First-principles data

- low-density a-InGaZnO4 (ρ = 5.53 g/cm³), O atom (bonded to 1 In and 2 Ga at 1.84 to 2.20 Å), quenched structure 8, no defects: r2SCAN meta-GGA (remark: such values missed their lab check; a learned potential made the glass) nuclear quadrupole coupling constant C_Q of ¹⁷O 5.82 MHz, η (EFG) 0.06